DFT results

## Pb$_{4}$SnS$_{4}$Se (100) surface in #107, thickness t = 8.5 Å
PBEsol results
electron affinity: 3.48 eV

## Nb$_{2}$O$_{5}$ (010) surface in #59, thickness t = 12.9 Å
PBEsol results
electron affinity: 4.60 eV
experiment: Nb2O5 (phase not stated): electron affinity = 4.25 eV (from conduction band minimum versus vacuum)

## CoAs$_{2}$ (010) surface in #14, thickness t = 5.8 Å
PBEsol results
electron affinity: 4.69 eV

## NaLiSb2Se4 in Cm, (010) surface, 11.5 Å film
SCAN results
electron affinity: 4.42 eV

## ScAgP2S6 in P-31c, sheet, 2 layers
PBEsol results
electron affinity: 4.22 eV

## CsInTe$_{3}$ (010) surface in #14, thickness t = 6.6 Å
LDA results
electron affinity: 3.10 eV

## Ga$_{2}$AlP$_{3}$ (100) surface in #119, thickness t = 3.9 Å
HSE06@PBE results
electron affinity: 3.41 eV

## GaAs, (10-10) film, about 10 Å thick, with P for the outermost As
LDA results
electron affinity: 4.25 eV

## BiSbS3 in R3m, sheet, 1 layer
HSE06@PBE results
remark: doubtful
electron affinity: 5.04 eV

## baddeleyite-type HfO$_{2}$ (010) surface, thickness t = 10.4 Å
r2SCAN results
electron affinity: 1.55 eV
experiment: HfO2 (phase not stated): electron affinity = 2.7 eV

## AgLiS (100) surface in #63, thickness t = 9.0 Å
PBE results
electron affinity: 3.44 eV

## InAlAsP (11$\bar{2}$0) surface in #156, thickness t = 6.2 Å
HSE06@PBE results
electron affinity: 4.08 eV

## BiSbTe$_{3}$ in #160, two-dimensional crystal, layer number N = 1
LDA+SOC results
electron affinity: 4.94 eV

## ferroelectric LiNbO$_{3}$ (11$\bar{2}$0) surface in #161, thickness t = 5.1 Å
WC results
electron affinity: 2.74 eV
experiment: LiNbO3 (R3c): electron affinity = 1.5 eV

## AuGaTe$_{2}$ (11$\bar{2}$0) surface in #160, thickness t = 4.5 Å
PBEsol results
electron affinity: 3.92 eV

## TiGeO$_{4}$ (001) surface in #113, thickness t = 5.9 Å
PBE results
electron affinity: 4.92 eV

## Bi$_{2}$ScSbSe$_{2}$Te$_{4}$ in #6, two-dimensional crystal, layer number N = 1
PBE+D3(BJ) results
remark: doubtful
electron affinity: 4.45 eV

## Cd2AsPSe6, neutral Se-on-Cd antisite (site 2 of 2) in a sheet, 30-atom cell
LDA results
remark: doubtful
electron affinity: 5.11 eV

## AlBN2 in P3m1, (11-20) surface, 5.7 Å film
PBE0@PBE results
electron affinity: 2.17 eV

## YAlO$_{3}$ (11$\bar{2}$0) surface in #167, thickness t = 10.5 Å
PBEsol results
electron affinity: 2.46 eV

## In$_{2}$AlPAs$_{2}$ (010) surface in #8, thickness t = 8.3 Å
PBE results
electron affinity: 3.86 eV

## BeZnSe2 in I-42d, (110) surface, 9.7 Å film
SCAN results
electron affinity: 3.26 eV

## Mg$_{2}$CdO$_{3}$ (010) surface in #71, thickness t = 6.7 Å
PBEsol results
electron affinity: 3.20 eV

## InScO$_{3}$ (11$\bar{2}$0) surface in #156, thickness t = 6.7 Å
PBEsol results
electron affinity: 3.24 eV